First-principles data

ωB97X-D3(BJ) run on the gas-phase ligand exchange BH2CH3 + SiH4 → BH3 + SiH3CH3 finished: new B–H bond length in the first product = 1.20 Å, first-product Mayer bond order for the newly created B–H bond = 0.98, Hirshfeld charge q(B) in the first product = 0.18 e, r(Si–C) for the bond formed in the second product = 1.87 Å, MBO(Si–C) for the new bond in the second product = 1.10, net charge on Si in the second product from Hirshfeld population analysis = 0.31 e